Task: estimate the rVV10 result for MoTiSSe3 (P3m1) (+0.8% (0001) biaxial strain).
Answer: density of states within about 0.2 eV of the Fermi level 0.419 states/eV per atom, energy relative to the unstrained cell 1.585 meV/atom and mean in-plane stress, positive in tension 1.402 GPa

Q: What does DFT (PBEsol) give for Co3NiAl4 (Im-3m)?
A: The density of states within about 0.2 eV of the Fermi level is 0.586 states/eV per atom, the spin polarisation near the Fermi level is 22.34 % and the largest spin moment on one atom is 0.236 μB.